Calculations on P-62m Pd2Si(10-10) on P3121 BeF2(10-11) with r²SCAN+rVV10 yield a shortest film–substrate distance of 1.81 angstrom and an interface dipole potential step ΔV of -0.98 eV.

Calculations on NiPd9Pt2 [P4/mmm] with DFT-r2SCAN yield a principal component of the electric field gradient at the nickel site of 3.13 ×10²¹ V/m², a magnitude of the Ni quadrupole coupling constant of 12.3 MHz, a highest ν_NQR(Ni) of 6.14 MHz, a principal component of the electric field gradient at the platinum site of -1.71 ×10²¹ V/m² and a platinum electric field gradient (EFG) asymmetry parameter of 0.00.

Calculations on the 197Au Mössbauer spectrum of Ag3Au2Sn [Fddd] with DFT-r2SCAN yield a Mössbauer quadrupole splitting of gold of 0.43 mm/s, a principal component of the electric field gradient at the gold site of 3.77 ×10²¹ V/m² and a gold electric field gradient (EFG) asymmetry parameter of 0.73.

Calculations on Na4InIr3S8 [R-3m, rhombohedral] with DFT-r2SCAN yield a principal component of the electric field gradient at the iridium site of 10.3 ×10²¹ V/m² and an iridium electric field gradient (EFG) asymmetry parameter of 0.15.